{"formula": "tetragonal CaLa2Cu3", "sg": "P4/mmm", "case": "(110) surface plane, 10.0 Å thick film", "xc": "hybrid DFT (HSE06)", "remark": "doubtful: it includes the strain energy of another functional's geometry", "surface formation energy [J m-2]": 0.70}
{"formula": "rhombohedral Pb3SnS3Se", "sg": "R3m", "case": "(11-20) surface plane, 6.3 Å thick film", "xc": "DFT (r2SCAN)", "remark": "doubtful: the cell's symmetry or starting geometry may have kept it from a lower structure", "surface formation energy [J m-2]": 0.44}
{"formula": "rhombohedral Bi2SbTe", "sg": "R-3m", "case": "(11-20) surface plane, 11.5 Å thick film", "xc": "DFT (r2SCAN)", "remark": "doubtful: it includes the strain energy of another functional's geometry", "surface formation energy [J m-2]": 0.23}
{"formula": "tetragonal CsRbBr2F2", "sg": "I4mm", "case": "(110) surface plane, 11.8 Å thick film", "xc": "DFT-LDA", "remark": "doubtful: it includes the strain energy of another functional's geometry", "surface formation energy [J m-2]": 0.17}
{"formula": "monoclinic Hf6C5O", "sg": "C2/m", "case": "(010) surface plane, 14.6 Å thick film", "xc": "HSEsol", "remark": "doubtful: it includes the strain energy of another functional's geometry", "surface formation energy [J m-2]": 4.65}
{"formula": "tetragonal Mg2TaPt3", "sg": "P4/mmm", "case": "(110) surface plane, 8.1 Å thick film", "xc": "MACE-MPA-0 (machine-learned potential)", "surface formation energy [J m-2]": 1.58}
{"formula": "monoclinic CuAlSeTe", "sg": "Cc", "case": "(010) surface plane, 16.3 Å thick film", "xc": "WC", "remark": "doubtful: it includes the strain energy of another functional's geometry", "surface formation energy [J m-2]": 0.47}
{"formula": "D0a MoNi3", "case": "(001) surface plane, 4.4 Å thick film", "xc": "hybrid DFT (HSE06)", "remark": "doubtful: it includes the strain energy of another functional's geometry", "surface formation energy [J m-2]": 2.17}
{"formula": "hexagonal Ta2Mn3Si", "sg": "P63/mmc", "case": "(10-10) surface plane, 8.3 Å thick film", "xc": "DFT (PBEsol)", "surface formation energy [J m-2]": 3.44}
{"formula": "hexagonal La3PdSn3Ge2", "sg": "P-62m", "case": "(10-10) surface plane, 6.6 Å thick film", "xc": "DFT (PBEsol)", "surface formation energy [J m-2]": 0.78}
{"formula": "orthorhombic Sn3GeO8", "sg": "Immm", "case": "(001) surface plane, 10.0 Å thick film", "xc": "DFT-LDA", "remark": "doubtful: it includes the strain energy of another functional's geometry", "surface formation energy [J m-2]": 1.43}
{"formula": "tetragonal Sr6MgAg", "sg": "I4/mmm", "case": "(100) surface plane, 14.3 Å thick film", "xc": "BLYP", "remark": "doubtful: it includes the strain energy of another functional's geometry", "surface formation energy [J m-2]": 0.40}
{"formula": "orthorhombic TiGe", "sg": "Cmcm", "case": "(001) surface plane, 16.5 Å thick film", "xc": "hybrid DFT (HSE06)", "remark": "doubtful: it includes the strain energy of another functional's geometry", "surface formation energy [J m-2]": 1.53}
{"formula": "tetragonal Y3Cu2Al", "sg": "P4/mmm", "case": "(110) surface plane, 7.3 Å thick film", "xc": "hybrid DFT (HSE06)", "remark": "doubtful: it includes the strain energy of another functional's geometry", "surface formation energy [J m-2]": 1.19}
{"formula": "Sc5Sb4Te", "sg": "I4/m", "case": "(001) surface, 8.7 Å film", "xc": "hybrid DFT (HSE06)", "remark": "doubtful: it includes the strain energy of another functional's geometry", "surface formation energy [J m-2]": 0.55}
{"formula": "rhombohedral Co3NiAl3", "sg": "R3m", "case": "(11-20) surface plane, 5.3 Å thick film", "xc": "DFT (r2SCAN)", "remark": "doubtful", "surface formation energy [J m-2]": 1.65}